Simulation summary

At the r2SCAN level, Ir2WHfSi2 (space group Pmn2_1, No. 31) shows a formation energy per atom of -0.79 eV/atom.
According to r²SCAN+rVV10, MnLa2O2Cl4 (space group P-4m2, No. 115) has a formation energy per atom of -2.89 eV/atom.
According to G₀W₀@HSE06, NaZnP (space group P4/nmm) (start: HSE06) has a smallest direct quasiparticle gap from G0W0 on top of HSE06 of 2.19 eV and a difference between the lowest direct and fundamental band gaps (E_dir − Eg) from G₀W₀ on top of HSE06 of 0.00 eV.
According to r²SCAN+D4, GaSe3S3Br3 (space group C2/m, No. 12) has an average volume per atom of 32.5 Å^3/atom.
At the HSE06 level, indium(III) antimonide shows a calculated energy gap of 0.37 eV. Experiment gives InSb (F-43m) a band gap of 0.17 eV (ZnS type, 298 K).
At the PBEsol+DMFT at 600 K, paramagnetic level, NiKAsO4 (space group R-3, No. 148) shows a maximum DMFT instantaneous local moment √⟨m_z²⟩ of 1.91 μB, a maximum persistent local magnetic moment along one axis in the paramagnetic state (DMFT) of 1.9 μB and a DMFT band gap in the paramagnetic phase of 4.5 eV.
According to r²SCAN+D3, SBrF6B (space group Cm, No. 8) has a net spin moment of 0.00 μB per atom.
At the HSE06 level, natisite-type TiLi2GeO5 shows a formation energy per atom of -2.43 eV/atom.
According to r2SCAN, Nb3B4As (space group P-6m2, No. 187) has a crystallographic density Dx of 7.40 g/cc, an energy relative to the most stable decomposition products of 8 meV atom⁻¹, a cohesive energy of the solid of 6.63 eV/atom and a density of states at the Fermi level of 0.29 per eV per atom.
At the HSE06 level, Al3Li3Te2O12 (space group R3, No. 146) shows a calculated energy gap of 4.25 eV.
According to r2SCAN, Sr3TiO5 (space group C2) has an average volume per atom of 14.6 Å^3/atom.
According to vdW-DF3-opt2, SrRbI3 (space group R3c, No. 161) has an average volume per atom of 48.1 Å^3/atom.
At the r2SCAN level, AuLu3N (space group Pm-3m, No. 221) shows a net spin moment of 0.18 μB per atom.
According to r2SCAN, In2GdCa (space group P4/mmm, No. 123) has a largest local moment of 7.35 μB, a μ0M of 0.00 T, an abs(P(EF)) of 0.0 % and an energy by which FM order is favored over the best competing order of -46 meV per magnetic atom.
At the PBE level, BeCo3Ce2 (space group R-3m, No. 166) shows a crystallographic density Dx of 8.87 g/cc, an energy relative to the most stable decomposition products of 6 meV atom⁻¹, a cohesive energy of the solid of 4.83 eV/atom and a density of states at the Fermi level of 1.01 per eV per atom.
According to r²SCAN+U, Fe2CuNa3O6 (space group R-3m, No. 166) has a formation energy per atom of -1.57 eV/atom.